Computed values

Compound, Symmetry, Case, Theory, Remark, Result
"hydroxylated monoclinic HfO2(-111), with 2.3 terminal OH and 2.3 bridging OH per nm²", -, "N atom (in C4H13HfN2O; bonded to 2 C and Hf, and to Hf of the surface; one of 2 alike) of the adsorbed product of the step O-Hf(NMe2)3* + H2O → O-Hf(NMe2)2(OH)* + HNMe2 (earlier: Hf(NMe2)4 binds at O-H and loses NMe2 as HNMe2), coverage 0.76 per nm²", PBEsol ΔSCF on r²SCAN+rVV10 geometries, not checked against measurements; the product may have lower forms, shift of the nitrogen 1s binding energy from that of nitrogen bonded to 2 C and one Hf in tetrakis(dimethylamino)hafnium vapour 0.17 eV
amorphous InGaZnO₄ with a low mass density of 4.75 g cm⁻³, -, "12 O atoms (those within 4 Å of the defect) at an O vacancy holding one H (charge +1; as H on metal; the missing O was bonded to 1 In and 2 Ga; nearest metals In at 2.0 Å, Ga at 2.7 Å, Ga at 2.9 Å, Zn at 3.2 Å and Zn at 3.3 Å)", r2SCAN, "not checked against measurements; a learned potential made the glass; includes a lasting rearrangement of the glass; without the cell's charged background, about 0.2 eV higher per unit of positive charge", "mean O 1s binding energy shift in the initial-state approximation, relative to the same atoms without the defect 0.04 eV"
polar orthorhombic (Pca21) HfO₂ with Ba on 6.25% of the cation sites and compensating vacancies on 3.12% of the O sites, -, "stress-free, one Hf₃₀Ba₂O₆₂ SQS, most favourable unconstrained ferroelectric reversal path identified in a cell of 32 f.u.", r2SCAN, not checked against measurements, switching barrier E_b 28.7 meV per formula unit
HfSi, Pnma, "(201) surface, outer planes as cut: Hf/HfSi/Si/Si at depths of 0.0/0.6/1.2/1.5 Å, axes: 6.9 × 3.8 × 5.2 Å", optB88-vdW//rev-vdW-DF2, not checked against measurements, work function Φ 4.44 eV
an extra Ir atom in amorphous TiSi, -, "relaxed from the largest voids, mean over sites", r2SCAN, not checked against measurements; a learned potential made the glass, solution energy with bulk iridium as the reference state -1.49 eV
SrTiO₃ perovskite with 2 Ga on Ti sites and 1 oxygen vacancy per 8 f.u., -, "lowest-energy config. found, stress = 0, SG Pm, pseudocubic a ≤ b ≤ c, single domain, 0 K, const. strain", PBEsol, "the same calculation in r2SCAN+rVV10 missed its lab check; a very soft mode makes the permittivity uncertain along one axis; functionals disagree over twofold along one direction; the cell is polar, so this may be a frozen ferroelectric's response; its symmetry isn't settled; omits the quantum motion that keeps real SrTiO3 non-polar", lowest principal static dielectric constant 134; intermediate principal component of the diagonalized static dielectric tensor 155; highest principal value of the static permittivity tensor 3990
"Pt(MeCp)Me3 adsorbed on TiN(111), with a full layer of NH in the places of the next N", -, "not dissociated, surface concentration 1.08E14 cm-2", r²SCAN+rVV10, not checked against measurements; an idealized termination, binding energy to the surface (negative if bound) -0.73 eV
α-quartz SiO2(0001) with 9.7 geminal silanols per nm², -, "etch step (*O)SiCl3 + HCl(g) + H2O(g) → *OH + H2O(g) + SiCl4(g) (HCl breaking the last Si-O back bond, with H2O as the proton's relay; once the site has reacted with 1 HCl), 1.44 nm² cell", transition-state theory on RPBE//r²SCAN+rVV10, "r2SCAN+rVV10 missed its lab check on barriers; a lower adsorbed state, with the proton already passed, may exist", base-10 logarithm of the first-order rate constant in s⁻¹ for reaction of the adsorbed reactant at 25 °C -12.9; base-10 logarithm of the first-order rate constant in s⁻¹ for reaction of the adsorbed reactant at 250 °C -2.0; base-10 logarithm of the first-order rate constant in s⁻¹ for reaction of the adsorbed reactant at 600 °C 3.9
aqueous Si-N scission with HF₂⁻ as the etching species (Si(CH₃)₂(NH₂)-NHSiH₃ cluster for SiCN), -, "plus 3 explicit H2O, etchant conc. 1 M, proceeding associatively", B3LYP-D4/C-PCM, "this method missed its lab check; probably overstates the barrier, as another protonated group would leave first; ωB97M-V's Si-N barriers are far below those from measured etch rates", Gibbs free energy at 25 °C of the upper point relative to the lower point (points taken from the ωB97M-V barrier) 64.2 kJ/mol
CHC adsorbed on Si-terminated Mo5Si3(110), -, -, optB88-vdW//rev-vdW-DF2, the same calculation in rev-vdW-DF2 missed its lab check, energy of formation from CH₄(g) and H₂(g) 2.77 eV
van der Waals heterostructure of monolayer ZrSe₂ on polar monolayer In₂S₃ (α-In₂Se₃ structure), -, "1×1/1×1 stacking, polar layer strained to match, polarization pointing toward ZrSe₂ on its tetrahedral side", rev-vdW-DF2, not checked against measurements, "VB offset (positive when the ZrSe₂ edge lies above the polar layer's) -0.211 eV; ZrSe₂ VBM vs. vacuum below the polar layer -7.217 eV; conduction-band minimum (CBM) energy of ZrSe₂, with the vacuum level below the polar layer set to zero -6.815 eV"
gas-phase reaction In(OtBu) → In(OH) + Me2C=CH2, -, -, r²SCAN-D4//PBE0-D3(BJ), not checked against measurements, enthalpy of reaction at 298 K 63.5 kJ/mol
gaseous TaH2Cl, -, name: chlorodihydridotantalum, ωB97M-V//ωB97X-D3(BJ), -, ground-state 2S + 1 value 3
the gas-phase dissociative ionization e⁻ + Rh(CO)(CNMe) → Rh(CO) + CNMe⁺ + 2 e⁻, -, CNMe: methyl isocyanide, r²SCAN-D4//ωB97X-D3(BJ), not checked against measurements, 0 K thermochemical limit for the reaction 13.04 eV
Se adatom (on S face) on free-standing Janus 2H-WSSe monolayer, -, -, r²SCAN+rVV10, not checked against measurements, E^f[X^0] with μ_Se fixed at bulk elemental Se 1.33 eV
gas-phase dissociative ionization e⁻ + Sc(SiMe3)Cl2 → Sc(SiMe3)Cl⁺ (rearranged) + Cl + 2 e⁻, -, -, PBE0-D3(BJ)//ωB97X-D3(BJ), not checked against measurements, 0 K thermochemical limit for the reaction 11.01 eV
dissociation of adsorbed NH₃ into NH₂* and H* on Al-terminated RuAl(100), -, -, harmonic transition-state theory on RPBE//rev-vdW-DF2, -, "decadic logarithm of the forward rate coefficient in s⁻¹ at 200 °C 2.6; decadic logarithm of the forward rate coefficient in s⁻¹ at 300 °C 4.3; decadic logarithm of the forward rate coefficient in s⁻¹ at 400 °C 5.5; log10 k_b (s⁻¹ per site, unit coverages) at 300 °C 1.1; common logarithm of the reaction probability per molecule striking the surface from the gas at 300 °C -6.7"
zinc-blende InAs, "F4̄3m, cubic", Li substituting for In (LiIn), HSE06, a further charge may be stable; this method missed its lab check, "maximum stable charge state, q_max 0.00 e; lowest stable charge state q -2 e"
non-crystalline In–Ga–Zn oxide with [In]:[Ga]:[Zn] = 5:1:3, -, "O atom (neighbours Ga at 1.84 Å (which has 4 O), Ga at 1.91 Å (3 O), In at 2.16 Å (6 O); 3.09 Å from the defect) at an O vacancy (charge 0; the missing O was bonded to 2 In, 1 Ga and 1 Zn; nearest metals Ga at 1.7 Å, Zn at 1.7 Å, In at 2.5 Å, In at 3.0 Å and Ga at 3.5 Å), smeared by 1 eV, energy axis anchored to the peak position measured for ZnO", r²SCAN with half a core hole, such values missed their lab check; a learned potential made the glass, "rising-edge energy at 0.25 Mb in the O K-edge absorption spectrum 532.06 eV; O K-edge XAS intensity-weighted average energy (IWAE, 528–548 eV) 538.86 eV; 1st peak energy in O K-XANES (of 3 peaks) 536.7 eV; energy of the 2nd of 3 maxima in the oxygen K-edge X-ray absorption spectrum 538.8 eV; energy position of peak 3 of 3 in the O K-edge absorption spectrum 545.2 eV"
the gas-phase reaction HfI4 + C6H5OH → Hf(OC6H5)I3 + HI, -, "second reactant: a molecular model of a phenolic hydroxyl; surface modeled: an oxidised carbon mask, or a resist", ωB97X-D3(BJ), -, "bond length r(Hf–I) (reactant 1, reacting bond) 2.64 Å; Hf–I Mayer bond order in the first reactant (reacting bond) 1.26; Hirshfeld stockholder charge of the first reactant's hafnium atom 0.39 e; reacting H-O bond distance in reactant 2 0.96 Å; Mayer bond order of the second reactant's reacting hydrogen–oxygen bond 0.96"
4H-SiC, "P6₃mc, hexagonal", "Os substituting for Si (OsSi), quasi-cubic Si site, spin moment 2 μB in charge state +2 and 1 μB in charge state +1", HSE06, -, offset ΔQ of the potential energy curve minima for charge states +2 and +1 0.53 amu^½ Å; peak atomic displacement for the +2/+1 charge-state pair 0.04 Å
the reaction 1/2 [RuF5]2(g) + 5/4 SiH4(g) → Ru(s) + 5/4 SiF4(g) + 5/2 H2(g), -, -, ωB97M(2) with measured sublimation enthalpies, the same calculation in ωB97M-V missed its lab check, heat of reaction at 298 K (ΔH) -11.17 eV
TiF₄ adsorbed on hydroxylated anatase TiO₂(001) with 4.7 × 10¹⁴ terminal OH per cm², -, "not dissociated, surface concentration 0.78E14 cm-2", rev-vdW-DF2//r²SCAN+rVV10, "not checked against measurements; partly dissociated, with a bond stretched by over 18%; the real surface's reconstruction is left out", binding energy to the surface (negative if bound) -1.01 eV
L12-ordered CuAu₃, -, geometry optimized at the r²SCAN level, r²SCAN + spin-orbit coupling, -, v_F (Fermi-surface average) 10.6 ×10⁵ m/s
reaction Ti(CH3)2Cp2* → Ti(cyclo[CCHCHCHCH])(CH3)2(Cp)* + H* on Al-terminated Al3Ti(110) precovered with 2.7 CH3CH(CH2)CH3 per nm², -, lateral cell area: 1.87 nm², harmonic transition-state theory on rev-vdW-DF2, "this method missed its lab check on clean surfaces' barriers; the program warned about an electronic state; an adsorbed state may be short-lived; it may split as it lands; the barrier may be too high, as the path starts above the reactants' lowest state; may be too fast, as any rise to the separated fragments isn't counted", decadic logarithm of the forward rate coefficient in s⁻¹ at 200 °C -4.3; decadic logarithm of the forward rate coefficient in s⁻¹ at 300 °C -1.4; decadic logarithm of the forward rate coefficient in s⁻¹ at 400 °C 0.6
an isolated pair of neutral Sc and Cs atoms, -, "lowest electronic state found, spin-unrestricted", scalar-relativistic r²SCAN, -, ⟨S²⟩ at 0.25 Å 2.01; ⟨S²⟩ at 0.3 Å 2.11; ⟨S²⟩ at 0.35 Å 1.79; ⟨S²⟩ at 0.4 Å 2.01; ⟨S²⟩ at 0.45 Å 2.01; ⟨S²⟩ at 0.5 Å 2.01
Si–O bond scission by H₃PO₄ in water for the SiH₂(OSiH₃)–OSiH₃ cluster model of hydrogen silsesquioxane (HSQ), -, "plus 3 explicit H2O, etchant conc. 1 M, proceeding associatively", LC-ωPBE-D3(BJ)/SMD//B3LYP-D4, this method missed its lab check, "G_rel of the reactant complex (RC) at 25 °C, with the infinitely separated reactants set to zero 30.4 kJ/mol; activation free energy from the separated reactants to the first transition state (Si–O bond formation) at 25 °C 67.0 kJ/mol; free energy of intermediate 1 (adduct) at 25 °C with respect to the separated reactants 61.1 kJ/mol; relative Gibbs energy of TS2 (hydrogen transfer, 25 °C, separated reactants as zero) 62.8 kJ/mol; free energy of intermediate 2 (an adduct) with respect to the isolated reactants at 25 °C 59.9 kJ/mol; ΔG of the product complex vs. separated reactants (25 °C) 38.1 kJ/mol"
CH₃C adsorbed on Ni-terminated δ-Ni₂Si(100) (axes b < a < c), -, lateral cell area: 1.05 nm², rev-vdW-DF2, -, "work function at an adsorbate density of 1.0 nm⁻² 4.45 eV; Δq_Bader per adsorbate (mean, negative for electron gain) at 1.0 nm⁻² -0.93 e; work function at an adsorbate density of 1.9 nm⁻² 4.01 eV; Δq_Bader per adsorbate (mean, negative for electron gain) at 1.9 nm⁻² -0.93 e; work function at an adsorbate density of 2.9 nm⁻² 3.88 eV; Δq_Bader per adsorbate (mean, negative for electron gain) at 2.9 nm⁻² -0.96 e"
Sb6 cluster on H-terminated Si(111) (one H per top Si atom), -, lowest in energy among the heaped or upright isomers, r²SCAN+rVV10, -, minimum Sb-Sb interatomic distance in the cluster 2.85 Å; minimum distance to surface H atoms 2.91 Å; cluster net charge from Bader analysis 0.07 e; net Hirshfeld spin moment of the cluster 0.0 μB; adhesion energy relative to the free cluster frozen in its supported geometry (positive = bound) 0.61 eV
the gas-phase dissociative ionization e⁻ + nPrOH → C2H5 + CH2OH⁺ + 2 e⁻, -, parent molecule: 1-propanol, r²SCAN-D4//ωB97X-D3(BJ), -, 0 K thermochemical limit for the reaction 10.97 eV
bond scission of ZrS⁺ in vacuum leading to separated Zr⁺ and S, -, -, ωB97M-V//ωB97X-D3(BJ), not checked against measurements; an atom's spin-orbit lowering may be too small, fragmentation energy at 0 K 5.19 eV
Ni-Al compound NiAl, "Pm3̄m, cubic", Ge substituting for Al (GeAl), r2SCAN, -, defect relaxation volume (216-site supercell) 0.6 Å³; nearest defect atom–Ni distance 2.45 Å; net atomic charge of the Ge defect atom from Bader analysis -0.14 e